First-principles data

| compound | symmetry | case | method | calculated smallest direct gap [eV] |
|---|---|---|---|---|
| orthorhombic CaCsI3 | Cmcm | cell parameters taken from CsPbI3 | HSE06 | 4.614 |